DFT results

Ca₂IrNbO₆ (P2₁/c, #14) by DFT-r2SCAN → density ρ 6.49 g/cm3, decomposition energy ΔE_d (compound minus competing phases) 34 meV atom⁻¹, crystal binding energy relative to isolated atoms 6.09 eV atom⁻¹
MgRhIn (P-62m, #189), (30-32)-oriented surface by DFT-r2SCAN → E_surf 1.06 J m⁻²
Mg₄VO₅ (P-3m1, #164), temperature: 300 by DFT-HSE06 → four-phonon scattering rate normalized to the total rate for heat-carrying phonons at room temperature (BTE at the HSE06 level) 11.2 %, phonon MFP at 50% of cumulative κ_L at room temperature from the HSE06 Boltzmann transport equation 20.6 nm, HSE06 isotope effect P = κ_pure/κ_nat − 1 on the lattice thermal conductivity at room temperature 8.7 %
LaZnO (R-3m), (10-17) surface by DFT-r2SCAN → E_surf 0.73 J m⁻²
wolframite-type FeNbO₄ by HSE06, on the structure from r2SCAN+U → high-frequency dielectric constant 5.56
PrBiHf2O7 (Ima2) by DFT-r2SCAN (remark: 4f levels left out) → theoretical energy band gap 3.92 eV
beta-B2O3 (Cmc21) by r2SCAN+rVV10 → formation energy per atom -2.56 eV atom⁻¹; vs observed: B2O3 (phase not stated): formation enthalpy -1271.9 kJ/mol (single crystal, 298.15 K, fluorine combustion calorimetry)
CaNbO₃ (Pnma, #62) by DFT-r2SCAN → formation energy per atom -3.06 eV atom⁻¹
Ti₂VMoC₄ (R-3m, #166) by DFT-r2SCAN → decomposition energy ΔE_d (compound minus competing phases) 85 meV atom⁻¹, electronic DOS g(E_F) 0.41 per eV per atom
YIrH₆ (R-3m, #166) by DFT-r2SCAN → theoretical energy band gap 2.49 eV
YRh(BO₃)₂ (R-3, #148) by DFT-r2SCAN → modulus of rigidity 70 GPa, Young's modulus 185 GPa
NiZnAl₄ (P4/mmm, #123) by DFT-r2SCAN → density ρ 4.47 g/cm3, decomposition energy ΔE_d (compound minus competing phases) 89 meV atom⁻¹, crystal binding energy relative to isolated atoms 3.60 eV atom⁻¹, electronic DOS g(E_F) 0.37 per eV per atom
Sn₃W₂O₉ (P2₁/c, #14), (001)-oriented surface by DFT-r2SCAN → E_surf 0.28 J m⁻²
Nb₁₂GaGe₃ (Fm-3, #202) by DFT-r2SCAN (remark: the magnetic order is undecided) → largest atomic magnetic moment 0.08 μB, net magnetization 0.08 T, spin polarization ratio at the Fermi energy (absolute value) 1 %, energetic preference for ferromagnetism over the lowest-lying alternative ordering 1 meV per magnetic atom
KNaGa₂BiSb₇ (Pmn2₁, #31), temperature: 600, bands: hse06, carriers: electrons, doping: 19 by strained cells' levels (r2SCAN, without spin-orbit coupling) → electron DP constant 3.5 eV
LaDyTi₂O₅S₂ (Cmmm, #65), (010)-oriented surface by DFT-r2SCAN → E_surf 0.30 J m⁻²